According to r2SCAN+rVV10, the Ba3As2O8 (01-12) (R-3m)/germanium (110) (Fd-3m) interface has a work of separation of 0.742 J m-2, a shortest film–substrate distance of 2.05 Å and an interface dipole of -2.10 eV.
According to r2SCAN+rVV10, the niobium (110) (Im-3m)/Ba3As2O8 (01-12) (R-3m) interface has a shortest film–substrate distance of 2.14 Å and an interface dipole of 2.45 eV.
According to r2SCAN, Ta2VO6 [P42/mnm] has a modulus of elasticity in shear of 95 GPa and an elastic modulus (E) of 247 GPa.
According to r2SCAN+rVV10, the Ba3SnO (100) (Pm-3m)/tantalum nitride (100) (Fm-3m) interface, lattice match 2 has a work of separation of 1.25 J m-2, a shortest film–substrate distance of 2.07 Å and a CPD of -0.474 eV.
At the r2SCAN+rVV10 level, the Ba4As2O (101) (I4/mmm)/4H silicon carbide (10-10) interface, lattice match 2 shows a work of separation of 1.37 J m-2, a shortest film–substrate distance of 2.05 Å and an interface dipole of -3.10 eV.
According to HSE06 + spin-orbit coupling, the GeSn (Sn content 6.25%)/InGaAs (In content 12.5%) heterojunction on GaAs(110) has a band offset VBM(Ge0.9375Sn0.0625) − VBM(In0.125Ga0.875As) of 0.638 eV, a calculated E_g(Ge0.9375Sn0.0625) of 0.483 eV and a calculated E_g(In0.125Ga0.875As) of 1.11 eV.
At the r2SCAN+rVV10 level, Fm-3m PbTe(100) on P63mc CdSe(11-20) shows a work of separation of 0.309 J m-2, a shortest film–substrate distance of 2.99 Å and an interface dipole of -0.430 eV.
At the r2SCAN+rVV10 level, Fm-3m Pb(110) on Pbcm PbO(100) (remark: this method failed a lab check: work of separation) shows a work of separation of 0.353 J m-2.
At the r2SCAN+rVV10 with HSE06 band edges level, calcium titanate (010) (Pnma)/KPrO2 (10-14) (R-3m), lattice match 2 (remark: 4f levels left out) shows a band offset VBM(CaTiO3) − VBM(KPrO2) of 0.168 eV and a band offset CBM(CaTiO3) − CBM(KPrO2) of -0.930 eV.
According to r2SCAN+rVV10, R-3m Bi2Te2S(0001) on P63/mmc MoSe2(0001) has a work of separation of 0.264 J m-2, a shortest film–substrate distance of 3.67 Å and an interface dipole of -0.0140 eV.
According to r2SCAN+rVV10 with HSE06 band edges, magnesium oxide (100) (Fm-3m)/KYS2 (0001) (R-3m), lattice match 2 has a band offset VBM(MgO) − VBM(KYS2) of -3.67 eV and a band offset CBM(MgO) − CBM(KYS2) of -0.226 eV.
At the r2SCAN+rVV10 level, the antimony selenide (100) (Pnma)/Ga2AsP (100) (P-4m2) [zincblende (110)] interface shows a work of separation of 0.390 J m-2, a shortest film–substrate distance of 2.61 Å and an interface dipole of -0.649 eV.
According to r2SCAN+rVV10, I4/mcm V5Si3(110) on I4/mmm TiAl3(101), fit 2 has a work of separation of 3.71 J m-2, a shortest film–substrate distance of 2.37 Å and a CPD of 0.271 eV.
At the r2SCAN+rVV10 with HSE06 band edges level, Mg2PN3 (100) (Cmc2_1)/beryllium oxide (0001)A (P6_3mc) shows a band offset VBM(Mg2PN3) − VBM(BeO) of 3.25 eV and a band offset CBM(Mg2PN3) − CBM(BeO) of -1.19 eV.
According to r2SCAN+rVV10, the tungsten (110) (Im-3m)/OsAl2 (101) (I4/mmm) interface, lattice match 3 has a shortest film–substrate distance of 2.48 Å and an interface dipole of 0.785 eV.
According to r2SCAN+rVV10 with HSE06 band edges, iron monosilicide (100) (P2_13)/cadmium telluride (100) (F-43m), lattice match 2 has a band offset VBM(FeSi) − VBM(CdTe) of -0.0352 eV and a band offset CBM(FeSi) − CBM(CdTe) of 0.129 eV.
At the r2SCAN+rVV10 level, the Al5C3N (0001) (P6_3/mmc)/lead titanate (100) (P4mm) interface shows a work of separation of 1.78 J m-2, a shortest film–substrate distance of 1.88 Å and an interface dipole of 0.122 eV.
According to r2SCAN+rVV10, the magnesium oxide (100) (Fm-3m)/cobalt(II) fluoride (110) (P4_2/mnm) interface has a work of separation of 0.863 J m-2, a shortest film–substrate distance of 1.99 Å and an interface dipole of -1.99 eV.
According to r2SCAN+rVV10, the dizirconium silicide (211) (I4/mcm)/platinum silicide (101) (Pnma) interface has a work of separation of 3.49 J m-2, a shortest film–substrate distance of 2.50 Å and a CPD of -0.998 eV.
At the HSE06 + spin-orbit coupling level, the germanium/silicon heterojunction on Si0.25Ge0.75(001) shows a band offset CBM(Si) − CBM(Ge) of -0.727 eV, a band offset VBM(Ge) − VBM(Si) of 0.651 eV, a calculated E_g(Ge) of 0.704 eV and a calculated E_g(Si) of 0.627 eV. In experiments on the interface of Si with Ge, the conduction band offset is 0.24 eV (in size, 298 K, n-Ge on p-Si heterojunction, capacitance-voltage) and the valence band offset is 0.39 eV (Ge's edge is the higher, (001) face, Ge deposited by CVD on (001) Si, probably not pseudomorphic, reverse-bias capacitance).
At the r2SCAN+rVV10 level, bilayer ZrSiTe (remark: this method failed a lab check: work of separation) shows a work of separation of 0.456 J m-2.
According to r2SCAN+rVV10 with HSE06 band edges, cuprous oxide (110) (Pn-3m)/RbSmO2 (10-14) (R-3m), lattice match 2 (remark: 4f levels left out) has a band offset VBM(Cu2O) − VBM(RbSmO2) of 1.64 eV and a band offset CBM(Cu2O) − CBM(RbSmO2) of -1.30 eV.
At the r2SCAN+rVV10 level, the molybdenum (111) (Im-3m)/lead iodide (0001) (P6_3mc) interface (remark: this method failed a lab check: work of separation) shows a work of separation of 0.691 J m-2.
At the r2SCAN+rVV10 with HSE06 band edges level, Fm-3m InTe(110) on P21/c Ba2TiO4(10-1) (remark: this method failed a lab check: a barrier's change between two metals on one substrate) shows a barrier height Φ_Bn of 2.53 eV and a barrier height Φ_Bp of 3.24 eV.
According to r2SCAN+rVV10, Fm-3m PbTe(111) on Fm-3m Na2S(111) has a work of separation of 0.425 J m-2, a shortest film–substrate distance of 3.11 Å and an interface dipole of 0.997 eV.
According to r2SCAN+rVV10 with HSE06 band edges, silver indium telluride (110) (I-42d)/Ca3SiO (001) (Pnma) has a band offset VBM(AgInTe2) − VBM(Ca3SiO) of -0.975 eV and a band offset CBM(AgInTe2) − CBM(Ca3SiO) of -0.732 eV.
At the HSE06 + spin-orbit coupling level, the aluminum antimonide/InGaSb (In content 37.5%) heterojunction on In0.375Ga0.625Sb(001) shows a band offset CBM(In0.375Ga0.625Sb) − CBM(AlSb) of -0.679 eV, a band offset VBM(AlSb) − VBM(In0.375Ga0.625Sb) of -0.418 eV, a calculated E_g(AlSb) of 1.35 eV and a calculated E_g(In0.375Ga0.625Sb) of 0.252 eV.
At the r2SCAN level, AlZr2 [I4/mcm, no. 140] shows a formation enthalpy of -0.36 eV/atom.
According to r2SCAN+rVV10, the lithium (110) (Im-3m)/tungsten diboride (10-12) (P6_3/mmc) interface has a work of separation of 2.84 J m-2, a shortest film–substrate distance of 2.15 Å and a CPD of -1.56 eV.
According to r2SCAN, a film of BeMg on a-HfO2 (remark: a learned potential made the glass) has a work function of the separated electrode of 3.64 eV and an unrelaxed W_ad of 2.07 J m-2.
According to r2SCAN+rVV10, the gold (111) (Fm-3m)/BiCuS2 (100) (Pnma) interface, lattice match 2 (remark: this method failed a lab check: work of separation) has a work of separation of 1.22 J m-2.
At the r2SCAN+rVV10 level, the tantalum digermanide (10-11) (P6_222)/niobium pentoxide (100) (C2/c) interface shows a shortest film–substrate distance of 1.88 Å and an interface dipole of -0.262 eV.